First-principles data

Crystal & Space group & Functional & Result \\
\hline
EuGe(PO₄)₂ & C2/m & r2SCAN & electron effective mass along the b axis 0.46 m_0; effective mass of electrons at an angle of 10° to [10−1] 0.64 m_0; effective mass of electrons at an angle of 6° to [101] 0.79 m_0 \\
FrYS2 & P63/mmc & r²SCAN+rVV10 & in-plane electron effective mass m*_ab 0.47 m_0; electron effective mass along c 0.54 m_0 \\
C₂₃H₁₈Ag₂N₁₂ & P1 & r²SCAN+rVV10 & electron mass 12° off the c-axis 44 m_0 \\
Ca2BiH & P4/nmm & r2SCAN & in-plane electron effective mass m*_ab 0.56 m_0; electron effective mass along c 0.40 m_0 \\
BaGa₄O₇ (barium gallium oxide) & C2/c & r2SCAN & effective mass of electrons at an angle of 29° to [101] 0.37 m_0; effective mass of electrons in the plane perpendicular to that direction 0.39 m_0 \\
Tl₂NbCl₆ (thallium niobium chloride) & I4/mmm & r²SCAN+rVV10 & in-plane electron effective mass m*_ab 2.3 m_0; electron effective mass along c 1.8 m_0 \\
CoFeAlO₄ (cobalt iron aluminum oxide) & P4₁22 & r²SCAN+U & in-plane electron effective mass m*_ab 25 m_0; electron effective mass along c 5.0 m_0 \\
C6H6BClO2 & P21/c & r²SCAN+rVV10 & electron effective mass along c 1.6 m_0; electron effective mass along the b axis 6.6 m_0; effective mass of electrons normal to the (100) plane 28 m_0 \\